DFT results

- T-phase (P42/nmc) Hf₀.₅Zr₀.₅O₂ (101) film with 3 layers of metal ions and vacuum on both sides, indexed on a 3.6 × 3.6 × 5.2 Å cell, Hf and Zr in alternate planes, with 4 × (O replaced by 2 F) on each face per 45 Å² cell: r²SCAN+rVV10 (remark: not checked against measurements; it may have no barrier to the lower form; only metastable) in-plane surface stress τ in the direction of the 7.16 Å cell vector (positive in tension) -3.25 N/m, surface stress perpendicular to the 7.16 Å cell edge (tensile positive) -3.43 N/m, abs. shear surface stress (along the 7.16 Å cell axis) 0.02 N/m